Computed values

With optB88-vdW, we obtain for the (0001) surface of ZrHf₂Sc₂ (R3̄m, No. 166) (d_slab = 13.0 Å) a density of states within about 0.2 eV of the Fermi level of 2.001 states/eV per atom.
Calculations on NiBaGe (P4/nmm, No. 129) with BEEF-vdW yield a density of states within about 0.2 eV of the Fermi level of 0.730 states/eV per atom.
With rVV10, we obtain for TaVCSe₂ (P3m1, No. 156) a density of states within about 0.2 eV of the Fermi level of 0.245 states/eV per atom, a shear modulus (Hill average) of 42.86 GPa, a Young's modulus (Hill average) of 106.4 GPa, an elastic constant C11 of 233.9 GPa, an elastic constant C12 of 51.00 GPa and an elastic constant C13 of 20.86 GPa.
Calculations on the (001) surface of SnRu₆Hf₅ (Immm, No. 71) (d_slab = 6.8 Å) with r2SCAN yield a density of states within about 0.2 eV of the Fermi level of 0.688 states/eV per atom.
Calculations on the (100) surface of Ti3MoN2 (C2/m) (12.7 Å film) with HSE06 yield a density of states within about 0.2 eV of the Fermi level of 0.351 states/eV per atom.
With HSE06, we obtain for the (112̄0) surface of Sn₂Zn₂LaMg₂ (R3̄m, No. 166) (d_slab = 4.7 Å) a density of states within about 0.2 eV of the Fermi level of 0.430 states/eV per atom.
Calculations on the (100) surface of In₃MgSr (I4̄m2, No. 119) (d_slab = 4.7 Å) with SCAN+rVV10 (remark: doubtful) yield a density of states within about 0.2 eV of the Fermi level of 0.380 states/eV per atom.
With r2SCAN, we obtain for a (001)-oriented slab of Ru₆WTi₅ (t_film ≈ 13 Å, surface ∥ parent {110}_cubic) a density of states within about 0.2 eV of the Fermi level of 0.581 states/eV per atom.
With r2SCAN+rVV10, we obtain for the (110) surface of CuCa₃N₂O (P4/mmm, No. 123) (d_slab = 7.4 Å) a density of states within about 0.2 eV of the Fermi level of 0.603 states/eV per atom.
Calculations on the (001) surface of Mo₅WNb₆ (Immm, No. 71) (d_slab = 6.8 Å) with r2SCAN yield a density of states within about 0.2 eV of the Fermi level of 1.098 states/eV per atom.
Calculations on the (100) surface of Ag₅Pt₆ (C2/m, No. 12) (d_slab = 7.4 Å) with r2SCAN yield a density of states within about 0.2 eV of the Fermi level of 0.869 states/eV per atom.
With r2SCAN+rVV10, we obtain for the (10-10) surface of Ni2AuCuSn4 (P-3m1) (7.0 Å film) a density of states within about 0.2 eV of the Fermi level of 0.564 states/eV per atom.
With TM, we obtain for the (101) surface of Cu₃AgPd₂ (P4/mmm, No. 123) (d_slab = 11.4 Å) a density of states within about 0.2 eV of the Fermi level of 0.307 states/eV per atom.
Calculations on a (110)-oriented slab of Rh₄Cr (approximately 13 Å thick, {210} in cubic notation, with cobalt replacing the outermost rhodium) with r2SCAN yield a density of states within about 0.2 eV of the Fermi level of 0.957 states/eV per atom, a spin polarisation near the Fermi level of 20.29 % and a largest spin moment on one atom of 2.893 μB.
Calculations on the (110) surface of Al₂CoTa (P4/mmm, No. 123) (d_slab = 8.0 Å) with LDA yield a density of states within about 0.2 eV of the Fermi level of 0.718 states/eV per atom, a spin polarisation near the Fermi level of -2.46 % and a largest spin moment on one atom of 0.329 μB.
Calculations on Cu₅Rh (C2/m, No. 12) with r2SCAN+SOC yield a density of states within about 0.2 eV of the Fermi level of 0.456 states/eV per atom.